Sc4C2SbS (P-6m2); r²SCAN; main component Vzz of the EFG tensor at C: 0.36 ×10²¹ V/m²; EFG asymmetry parameter η at the C site: 0.00; main component Vzz of the EFG tensor at Sb: -35.2 ×10²¹ V/m²; EFG asymmetry parameter η at the Sb site: 0.00; absolute value of eQV_zz/h at the antimony nucleus: 462 MHz; highest ν_NQR(Sb): 139 MHz